Simulation summary

Q: What does r2SCAN+rVV10 give for a parallel bilayer of H-WTe2 on HfS2 in AbC BcB stacking (sites labeled bottom to top, uppercase for anions and lowercase for cations, strained to the same lattice parameter) (remark: not checked against measurements; rough, as the gap is nearly or fully closed)?
A: The energy relative to AbC AbA stacking is 5.74 meV per unit cell, the d$_{int}$ (distance between the layers' facing atomic planes) is 3.348 Å, the electrostatic potential step Δφ across the slab (vacuum above minus below) is 268.0 mV, the interlayer shear mode (SM) frequency for rigid layers is 12.2 cm-1, the out-of-plane rigid-layer mode frequency is 26.5 cm-1 and the electron transfer between the layers (positive when the upper layer gains electrons) is -7.97 ×10¹² cm⁻².